According to r2SCAN+rVV10, harmonic, La4N3F (Cmmm) has a min ω_opt(Γ) (r2SCAN, < 0 if imaginary) of 91 1/cm, a r2SCAN maximum zone-center phonon frequency without the nonanalytic correction of 400 1/cm, a DFT (r2SCAN) frequency of the lowest-lying period-doubling lattice mode (imaginary taken as negative) of 66 1/cm, a r2SCAN imaginary soft-mode frequency (most negative value, 0 if none) of 0 1/cm, a highest phonon frequency calculated with r2SCAN of 410 1/cm and a first moment of the normalized r2SCAN phonon density of states of 202 1/cm.

At the r2SCAN meta-GGA level, a neutral missing bismuth atom in BiMg2O4 (C2/m) shows a vacancy-induced change in total magnetic moment of 0.00 Bohr magnetons.

According to r2SCAN meta-GGA, Os2B3 (P63/mmc) has a magnetization M of 0.0 μB per atom.

At the r2SCAN meta-GGA level, Zn24Ga23SbO24N24 (Cm) shows a formation energy of -1.1 eV per atom.

According to band alignment in G0W0 (on r2SCAN's bands), a (110)-oriented Na2AgSb surface (Cmcm) (against: InP) has a G₀W₀ ionisation potential (IP) of 4.00 eV, an electron affinity χ at the G_0W_0 level of 2.77 eV, an E_CBM − E_CBM(InP) at the G₀W₀ level of 1.77 eV, a G0W0 valence band offset (hole barrier) from InP of -1.98 eV and a G0W0 limiting barrier height from InP of -1.98 eV.

According to DFT (PBEsol), SmGa2 (P6/mmm) has a bulk modulus B of 81 GPa.

At the r2SCAN, against HSE06's band edges level, zinc in an interstitial position in ordered Ge0.5Si0.5O2 (P3121) shows a donor ionization energy of 2.44 eV and an ionisation energy of the defect's deepest level with respect to the closer band edge of 2.44 eV.

According to r2SCAN+rVV10, ordered CdSe0.2S0.8 (Cmc21) has a density of 4.98 g/cm³, an energy above the convex hull of competing phases of 2 meV/atom and an E_coh per atom of 2.94 eV per atom.

At the r2SCAN meta-GGA level, Bi2OF4 (C2/c) shows a magnetization M of 0.0 μB per atom.

According to r2SCAN meta-GGA, half-Heusler LiMgSb (F-43m) has a density of 3.48 g/cm³, an energy above the convex hull of competing phases of -85 meV/atom and an E_coh per atom of 2.65 eV per atom.

At the the study of adsorption in HSE06+D4 (starting from r2SCAN+rVV10's structures) level, a (102)-oriented Mg2AuInTe4 surface (I-42m) shows an adsorption energy ΔE_O calculated with HSE06+D4 of 0.77 eV, an adsorption energy ΔE_S calculated with HSE06+D4 of 0.02 eV and an oxygen adsorption energy minus sulfur adsorption energy using HSE06 with the D4 dispersion correction of 0.744 eV.

At the r2SCAN+U, scaled to measurement level, Ca2ZnO3 (Cmc21) shows an Eem(Mn²⁺) from r²SCAN+U of 1.73 eV.

According to r2SCAN meta-GGA, BaY2NiO5 (Immm) has a flatness of the equilibrium crystal habit of 1.02, an average surface energy of the equilibrium crystal shape of 1.15 J/m^2 and a nanoparticle formation energy (size 5 nm) of -2.929 eV per atom.

According to r2SCAN meta-GGA, Sc4N (C2/c) has a bulk modulus B of 77 GPa.

At the HSE06 hybrid DFT level, Mn2Ge3O8 (C2/m) shows a calculated min. direct gap of 3.34 eV, a density of 5.45 g/cm³ and an energy above the convex hull of competing phases of 6 meV/atom.

At the r2SCAN+rVV10 level, SnTa3S6 (P63/mcm) shows an average volume per atom of 21 Å³ per atom.

According to HSE06 with spin-orbit coupling where it matters, over all directions, ordered In0.5Ga0.5N (I-42d) has an average electron effective mass of 0.14 m_e.

According to HSE06 hybrid DFT, scheelite calcium tungstate has a calculated E_gap of 5.7 eV.

At the an estimate of Ce³⁺'s light (r2SCAN+U ΔSCF and a learned potential's force constants) level, KBaPS4 (Pnma) shows an estimated Stokes shift of the Ce³⁺ emission of 0.42 eV and a predicted full width at half maximum of each of the two Ce³⁺ emission sub-bands at 300 K of 253 meV.

According to HSE06 hybrid DFT, scheelite-type erbium orthovanadate (remark: 4f levels left out) has a calculated E_gap of 4.3 eV.

At the DFT (PBEsol) level, NiGa7Al8Sb16 (P1) shows a bulk modulus B of 53 GPa.

At the an optimally tuned hybrid with spin-orbit coupling level, SiSeS (P21/c) shows a calculated E_gap of 4.5 eV.

According to r2SCAN+rVV10, Rb2SnTe5 (I4/mcm) has a bulk modulus B of 20 GPa.

According to r2SCAN meta-GGA, CsAu3S2 (P-3m1) has a density of 7.26 g/cm³ and an E_coh per atom of 3.38 eV per atom.

According to r2SCAN meta-GGA, SrYAgS3 (C2/m) has an average volume per atom of 23 Å³ per atom.

At the r2SCAN+rVV10 level, Li6TlSn (R-3m) shows a formation energy of -0.3 eV per atom.

According to HSE06 with spin-orbit coupling, 1T-titanium diselenide has a HSE06 separation of the Weyl nodes closest to the Fermi level of 0.00 Å⁻¹ and a log10 of the conduction electron concentration in cm⁻³ at 300 K (HSE06) of 20.0.

According to r2SCAN+rVV10, a (100)-oriented Sc2Au2Tl surface (P4/mbm) has a surface energy of 1.5 J/m^2.

At the derived from HSE06, and from the study of self-trapping (r2SCAN, with the carrier's self-interaction removed) level, Ra2Sb2O7 (P-1) shows a calculated band gap minus the self-trapped hole level depth of 1.03 eV.

According to DFT (PBEsol), a (11-21)-oriented ThRu3Si2 surface (P6/mmm) has a surface energy of 2.0 J/m^2.

According to the study of doping limits (r2SCAN, against HSE06's band edges), Zn8Te7S (F-43m) has an upper limit of the Fermi level under n-type doping, measured down from the CBM of -0.09 eV, a p-type Fermi level limit above Ev of -0.41 eV and a doping limit (lesser of n-type and p-type) of -0.41 eV.

According to r2SCAN meta-GGA, η-Ti4Zn2N has an average volume per atom of 14 Å³ per atom.